Computed values

Compound  Symmetry  Theory  Remark  Result
AuBa₂Bi  I4/mmm, #139  r2SCAN+rVV10  -  V/N 35.7 Å³/atom
Li₃PS₄  I4̄2m, #121  G0W0 from r2SCAN, before the exciton  -  calculated fundamental gap from G0W0 without electron–hole interaction 5.06 eV
EuNb₄S₅  P6̄m2, #187  r2SCAN  the magnetic order is undecided  largest atomic magnetic moment 7.04 Bohr magnetons; magnetization 0.53 T; abs(P(EF)) 13 %; energy change from FM to the most stable non-FM ordering 0.0 meV per magnetic atom
TlTeF5  Pm  PBEsol  -  crystallographic density Dx 5.09 g/cc
CuBr  R3m  r2SCAN+D4  -  net spin moment 0.00 Bohr magnetons per atom
AlCdGeN₃  P2₁, #4  HSEsol  -  calculated minimum direct band gap 3.38 eV; crystallographic density Dx 5.94 g/cc; energy relative to competing phases 15 meV/atom
Th(SeO3)2  C2/c  r2SCAN  -  formation energy -1.96 eV atom⁻¹
I₆MnNb  C2, #5  r2SCAN+U+rVV10  -  formation energy -0.65 eV atom⁻¹
LaAuBi2  P4/nmm  r2SCAN+rVV10  -  calculated energy gap 0.00 eV
Ruddlesden-Popper Ba2ZrO4  I4/mmm  r2SCAN  -  shear modulus 59.4 GPa; Young's modulus E 152 GPa
Cl₆InK₃Mn  R3̄m, #166  r2SCAN+U+rVV10  -  largest atomic magnetic moment 4.50 Bohr magnetons; magnetization 0.00 T; energy change from FM to the most stable non-FM ordering -1 meV per magnetic atom
Co₃Mn₂  I4/mmm, #139  r2SCAN  -  formation energy -0.13 eV atom⁻¹
Cs₃F₉Mo₂  R3m, #160  PBE  -  crystallographic density Dx 4.34 g/cc; energy relative to competing phases 1 meV/atom; cohesive energy per atom 4.41 eV atom⁻¹
CsPPbS₄  P2₁2₁2₁, #19  PBEsol  -  crystallographic density Dx 4.27 g/cc
B₂F₇K  Pa3̄, #205  r2SCAN  -  crystallographic density Dx 2.45 g/cc; energy relative to competing phases 29 meV/atom; cohesive energy per atom 5.06 eV atom⁻¹
CsFeO₄Si  F4̄3m, #216  r2SCAN+U  -  net spin moment 0.00 Bohr magnetons per atom